First-principles data

N on O's site with added H near the interface of amorphous Al2O3 on amorphous InGa3Zn2O8, 0.2 Å into the amorphous InGa3Zn2O8 from interface 1 by HISS (remark: one site in one model; a metastable level in HSE06; the passivant doesn't stay bonded at the defect; its depth differs with its charge; the same calculation in HSE06 missed its lab check) -> transition level above valence band of amorphous InGa3Zn2O8 (+1/0) 1.60 eV
interstitial O near the a-HfO₂/a-InGa₃Zn₂O₈ interface, 6.3 Å into the amorphous InGa3Zn2O8 from interface 1, bonded to 1 Ga + 1 O at charge +1, bonded to 1 Ga + 1 In + 2 Zn at charge -2 by DFT (r2SCAN) (remark: one site in one model; the glass itself may hold the carrier; the same calculation in HSE06 missed its lab check) -> transition level above valence band of amorphous InGa3Zn2O8 (+1/0) 0.43 eV